r2SCAN+rVV10 on rev-vdW-DF2 geometries run on clean Ag(111), ordered monolayer of the carboxylic acid C3H6O2 (R-COOH → RCOO* + ½ H2, R = ethyl), 2-molecule cell, 5.56 molecules/nm² (remark: not checked against measurements) finished: SAM formation energy per molecule vs the unfunctionalized surface and gas-phase precursor (negative if exothermic) = -0.63 eV, φ (uncoated substrate) = 4.53 eV